First-principles data

According to DFT (r2SCAN), hexagonal V$_4$InGeN$_2$ (No. 187) has a colour CIELAB (L*) of 75, a colour CIELAB (a*) of 0.00, a colour CIELAB (b*) of 2 and a colour CIELAB (C*) of 2.
At the r2SCAN with spin–orbit coupling level, K2Sc2TiS6 (C2/m) shows a r2SCAN gap with the coupling of 1.26 eV.
According to DFT (r2SCAN), tetragonal TiHg$_2$Cd (No. 123) has an interband ε2 (3 eV) of 24 and an interband ε2 (5 eV) of 5.4.
According to DFT (r2SCAN), triclinic NaBaP$_3$O$_9$·3H$_2$O (No. 2) has an elastic constant (C11) of 62.1 GPa, an elastic constant (C12) of 18.5 GPa, an elastic constant (C13) of 20.0 GPa, an elastic constant (C22) of 63.1 GPa, an elastic constant (C23) of 16.5 GPa and an elastic constant (C33) of 51.6 GPa.